Calculated properties

hydroxylated α-cristobalite SiO2(101) (single silanols, 4.9 OH/nm²), loss peak (mostly the antisymmetric C-H stretch of CH3 bonded to N) in the infrared difference spectrum (after less before, reacting groups only, field normal to the surface, 20 cm-1 line width) of the step O-Hf(C5H5)(NMe2)2* → O-HfH(C5H5)(NMe2)* + MeN=CH2 (earlier: HfCp(NMe2)3 binds at O-H and loses NMe2 as HNMe2), A_cell = 1.6 nm² by r2SCAN+rVV10 (remark: not checked against measurements; the product may have lower forms) -> infrared intensity lost (per cell, as that of one line of the same height) 42 km/mol